First-principles data

According to PBEsol, hexagonal ZrMoN₂ [#187] (at a pressure of 7.5 GPa) has a lattice constant a of 2.957 Å, a lattice constant c of 5.531 Å, a density of 8.534 g/cm³ and a mean distance to the nearest neighbour of 2.163 Å.